Computed values

| formula | symmetry | case | theory | remark | result |
|---|---|---|---|---|---|
| a 5-layer stack of MoS2 in AbA BcB CaC AcA CaC stacking | - | sites lettered from the bottom, anions in capitals | rev-vdW-DF2 | not checked against measurements | electrostatic potential offset of layer 2 relative to layer 1 (averaged over each layer's atoms, layers labelled from the bottom) -52.9 mV; electrostatic potential offset of layer 3 relative to layer 2 (averaged over each layer's atoms, layers labelled from the bottom) -63.2 mV; electrostatic potential offset of layer 4 relative to layer 3 (averaged over each layer's atoms, layers labelled from the bottom) -1.7 mV; electrostatic potential offset of layer 5 relative to layer 4 (averaged over each layer's atoms, layers labelled from the bottom) -8.8 mV |
| *SiH3Cl → *SiH3 + *Cl on TaSi2(10-12) (Si-terminated) | - | - | optB88-vdW//rev-vdW-DF2 | the same calculation in rev-vdW-DF2 missed its lab check; it probably has a faster way to split | activation barrier relative to the adsorbed reactant 0.30 eV; TS energy vs. gas-phase reactant -0.50 eV |
| Ni2LiSi | Fm-3m | - | r2SCAN + Boltzmann transport | this method missed its lab check | intrinsic (phonon-limited) resistivity ρ at 295 K 6.28 μΩ cm; intrinsic (phonon-limited) resistivity ρ at 373 K 8.23 μΩ cm; intrinsic (phonon-limited) resistivity ρ at 673 K 15.4 μΩ cm |
| monoclinic (P21/c) Hf0.5Zr0.5O2 with Ca on 6.25% of the cation sites and compensating vacancies on 3.12% of the O sites | - | clamped to the polar phase's (111) plane at 0% biaxial strain, in its own lowest orientation, one quasi-random Hf15Zr15Ca2O62 cell | r2SCAN | not checked against measurements; the monoclinic phase is strongly distorted | minimum pseudocubic lattice parameter 5.105 angstrom; intermediate edge length of the pseudocubic cell 5.191 angstrom; maximum pseudocubic lattice parameter 5.417 angstrom |